DFT results

[LAK on r2SCAN geometries] β polymorph of Ga₂O₃ (C2/m) with 9.5×10²⁰ silicon atoms per cm³ in place of 2.5% of its gallium atoms, neutral impurity under periodic boundary conditions, site surrounded by 4 O, cell held at the undoped r2SCAN lattice, without spin-orbit coupling (remark: not checked against measurements): shift of the valence band edge on doping (aligned at the host's cores) = -0.025 eV, spectral weight kept by the valence band edge = 95 %, share of the valence band edge on Si = 0.0 %, shift of the conduction band edge on doping (aligned at the host's cores) = -0.034 eV, spectral weight kept by the conduction band edge = 99 %, share of the conduction band edge on Si = 0.6 %